Computed values

B2 ScCo by r²SCAN → transport spin polarization (negative if minority spins dominate) 0.00 %, lowest Drude plasma frequency in any crystal direction 3.52 eV, largest principal plasma frequency 3.52 eV, ρλ 20.7 10⁻¹⁶ Ω m², resistivity–mean free path product along the most favorable axis 20.7 10⁻¹⁶ Ω m², highest ρλ among the transport axes 20.7 10⁻¹⁶ Ω m²
CaCo2Si2 (I4/mmm, no. 139) by r²SCAN → transport spin polarization (negative if minority spins dominate) 0.00 %, lowest Drude plasma frequency in any crystal direction 3.72 eV, largest principal plasma frequency 4.91 eV, ρλ 16.2 10⁻¹⁶ Ω m², resistivity–mean free path product along the most favorable axis 12.8 10⁻¹⁶ Ω m², highest ρλ among the transport axes 18.8 10⁻¹⁶ Ω m²
Ta3Ni4Si2 (Cmcm, no. 63) by r²SCAN → transport spin polarization (negative if minority spins dominate) 55 %, lowest Drude plasma frequency in any crystal direction 1.47 eV, largest principal plasma frequency 2.29 eV, ρλ 28.3 10⁻¹⁶ Ω m², resistivity–mean free path product along the most favorable axis 19.3 10⁻¹⁶ Ω m², highest ρλ among the transport axes 38.3 10⁻¹⁶ Ω m²
NbNi5 (F-43m, no. 216) by r²SCAN → transport spin polarization (negative if minority spins dominate) -37 %, lowest Drude plasma frequency in any crystal direction 3.12 eV, largest principal plasma frequency 3.12 eV, ρλ 14.8 10⁻¹⁶ Ω m², resistivity–mean free path product along the most favorable axis 14.8 10⁻¹⁶ Ω m², highest ρλ among the transport axes 14.8 10⁻¹⁶ Ω m²
MnNi (Imma, no. 74) by r²SCAN → transport spin polarization (negative if minority spins dominate) 0.00 %, lowest Drude plasma frequency in any crystal direction 1.27 eV, largest principal plasma frequency 3.17 eV, ρλ 25.4 10⁻¹⁶ Ω m², resistivity–mean free path product along the most favorable axis 16.8 10⁻¹⁶ Ω m², highest ρλ among the transport axes 68.6 10⁻¹⁶ Ω m²
L12 yttrium trialuminide (Pm-3m, no. 221) by r²SCAN → transport spin polarization (negative if minority spins dominate) 0.00 %, lowest Drude plasma frequency in any crystal direction 5.98 eV, largest principal plasma frequency 5.98 eV, ρλ 14.3 10⁻¹⁶ Ω m², resistivity–mean free path product along the most favorable axis 14.3 10⁻¹⁶ Ω m², highest ρλ among the transport axes 14.3 10⁻¹⁶ Ω m²
WMnIr6 (P-6m2, no. 187) by r²SCAN → transport spin polarization (negative if minority spins dominate) 0.00 %, lowest Drude plasma frequency in any crystal direction 3.29 eV, largest principal plasma frequency 4.46 eV, ρλ 15.2 10⁻¹⁶ Ω m², resistivity–mean free path product along the most favorable axis 10.5 10⁻¹⁶ Ω m², highest ρλ among the transport axes 19.6 10⁻¹⁶ Ω m²
ZrCo2Si2 (Pbcm, no. 57) by r²SCAN → transport spin polarization (negative if minority spins dominate) 57 %, lowest Drude plasma frequency in any crystal direction 2.33 eV, largest principal plasma frequency 3.20 eV, ρλ 20.0 10⁻¹⁶ Ω m², resistivity–mean free path product along the most favorable axis 14.3 10⁻¹⁶ Ω m², highest ρλ among the transport axes 28.1 10⁻¹⁶ Ω m²
Ti3ReNiCu3 (P4mm) by r²SCAN → transport spin polarization (negative if minority spins dominate) 0.00 %, lowest Drude plasma frequency in any crystal direction 2.67 eV, largest principal plasma frequency 3.34 eV, ρλ 18.6 10⁻¹⁶ Ω m², resistivity–mean free path product along the most favorable axis 16.3 10⁻¹⁶ Ω m², highest ρλ among the transport axes 26.2 10⁻¹⁶ Ω m²
AcAl2 (I41/amd, no. 141) by r²SCAN → transport spin polarization (negative if minority spins dominate) 0.00 %, lowest Drude plasma frequency in any crystal direction 3.63 eV, largest principal plasma frequency 3.65 eV, ρλ 18.2 10⁻¹⁶ Ω m², resistivity–mean free path product along the most favorable axis 18.0 10⁻¹⁶ Ω m², highest ρλ among the transport axes 18.3 10⁻¹⁶ Ω m²
RaAl4 (I4/mmm, no. 139) by r²SCAN → transport spin polarization (negative if minority spins dominate) 0.00 %, lowest Drude plasma frequency in any crystal direction 2.07 eV, largest principal plasma frequency 4.19 eV, ρλ 29.2 10⁻¹⁶ Ω m², resistivity–mean free path product along the most favorable axis 22.4 10⁻¹⁶ Ω m², highest ρλ among the transport axes 75.7 10⁻¹⁶ Ω m²
LuNi (Cmcm, no. 63) by r²SCAN → transport spin polarization (negative if minority spins dominate) 0.00 %, lowest Drude plasma frequency in any crystal direction 3.60 eV, largest principal plasma frequency 5.58 eV, ρλ 11.6 10⁻¹⁶ Ω m², resistivity–mean free path product along the most favorable axis 8.2 10⁻¹⁶ Ω m², highest ρλ among the transport axes 20.2 10⁻¹⁶ Ω m²
NiSn (P63/mmc, no. 194) by r²SCAN → transport spin polarization (negative if minority spins dominate) 0.00 %, lowest Drude plasma frequency in any crystal direction 5.12 eV, largest principal plasma frequency 7.77 eV, ρλ 8.7 10⁻¹⁶ Ω m², resistivity–mean free path product along the most favorable axis 7.1 10⁻¹⁶ Ω m², highest ρλ among the transport axes 15.6 10⁻¹⁶ Ω m²
B2 LuIr (Pm-3m, no. 221) by r²SCAN → transport spin polarization (negative if minority spins dominate) 0.00 %, lowest Drude plasma frequency in any crystal direction 3.96 eV, largest principal plasma frequency 3.96 eV, ρλ 19.8 10⁻¹⁶ Ω m², resistivity–mean free path product along the most favorable axis 19.8 10⁻¹⁶ Ω m², highest ρλ among the transport axes 19.8 10⁻¹⁶ Ω m²
LuCo2Si2 (I4/mmm) by r²SCAN → transport spin polarization (negative if minority spins dominate) 0.00 %, lowest Drude plasma frequency in any crystal direction 3.58 eV, largest principal plasma frequency 5.17 eV, ρλ 15.0 10⁻¹⁶ Ω m², resistivity–mean free path product along the most favorable axis 10.9 10⁻¹⁶ Ω m², highest ρλ among the transport axes 18.6 10⁻¹⁶ Ω m²
TiTa3Co8Ga3Si (Pm-3m, no. 221) by r²SCAN → transport spin polarization (negative if minority spins dominate) 100 %, lowest Drude plasma frequency in any crystal direction 2.90 eV, largest principal plasma frequency 2.90 eV, ρλ 28.0 10⁻¹⁶ Ω m², resistivity–mean free path product along the most favorable axis 28.0 10⁻¹⁶ Ω m², highest ρλ among the transport axes 28.0 10⁻¹⁶ Ω m²
TiV3Ni12 (P4/mmm) by r²SCAN → transport spin polarization (negative if minority spins dominate) 0.00 %, lowest Drude plasma frequency in any crystal direction 3.54 eV, largest principal plasma frequency 3.85 eV, ρλ 12.7 10⁻¹⁶ Ω m², resistivity–mean free path product along the most favorable axis 11.5 10⁻¹⁶ Ω m², highest ρλ among the transport axes 13.4 10⁻¹⁶ Ω m²
Ti3W2NiCu3 (I4mm, no. 107) by r²SCAN → transport spin polarization (negative if minority spins dominate) -12 %, lowest Drude plasma frequency in any crystal direction 1.90 eV, largest principal plasma frequency 4.06 eV, ρλ 15.3 10⁻¹⁶ Ω m², resistivity–mean free path product along the most favorable axis 11.4 10⁻¹⁶ Ω m², highest ρλ among the transport axes 49.0 10⁻¹⁶ Ω m²
B2 CoBe by r²SCAN → transport spin polarization (negative if minority spins dominate) -18 %, lowest Drude plasma frequency in any crystal direction 7.27 eV, largest principal plasma frequency 7.27 eV, ρλ 4.8 10⁻¹⁶ Ω m², resistivity–mean free path product along the most favorable axis 4.8 10⁻¹⁶ Ω m², highest ρλ among the transport axes 4.8 10⁻¹⁶ Ω m²
LuPtAl (Pnma) by r²SCAN → transport spin polarization (negative if minority spins dominate) 0.00 %, lowest Drude plasma frequency in any crystal direction 3.17 eV, largest principal plasma frequency 4.26 eV, ρλ 18.5 10⁻¹⁶ Ω m², resistivity–mean free path product along the most favorable axis 15.8 10⁻¹⁶ Ω m², highest ρλ among the transport axes 25.1 10⁻¹⁶ Ω m²
ScNi (Pm-3m, no. 221) by r²SCAN → transport spin polarization (negative if minority spins dominate) 0.00 %, lowest Drude plasma frequency in any crystal direction 6.58 eV, largest principal plasma frequency 6.58 eV, ρλ 7.2 10⁻¹⁶ Ω m², resistivity–mean free path product along the most favorable axis 7.2 10⁻¹⁶ Ω m², highest ρλ among the transport axes 7.2 10⁻¹⁶ Ω m²
Ta2Co3Ga (P63/mmc) by r²SCAN → transport spin polarization (negative if minority spins dominate) 46 %, lowest Drude plasma frequency in any crystal direction 2.34 eV, largest principal plasma frequency 3.69 eV, ρλ 16.6 10⁻¹⁶ Ω m², resistivity–mean free path product along the most favorable axis 10.6 10⁻¹⁶ Ω m², highest ρλ among the transport axes 23.0 10⁻¹⁶ Ω m²
Zr2OsAl3 (P63/mmc) by r²SCAN → transport spin polarization (negative if minority spins dominate) 10 %, lowest Drude plasma frequency in any crystal direction 2.18 eV, largest principal plasma frequency 3.85 eV, ρλ 22.4 10⁻¹⁶ Ω m², resistivity–mean free path product along the most favorable axis 14.3 10⁻¹⁶ Ω m², highest ρλ among the transport axes 31.1 10⁻¹⁶ Ω m²
Co2WAl (Fm-3m) by r²SCAN → transport spin polarization (negative if minority spins dominate) 81 %, lowest Drude plasma frequency in any crystal direction 3.97 eV, largest principal plasma frequency 3.97 eV, ρλ 14.5 10⁻¹⁶ Ω m², resistivity–mean free path product along the most favorable axis 14.5 10⁻¹⁶ Ω m², highest ρλ among the transport axes 14.5 10⁻¹⁶ Ω m²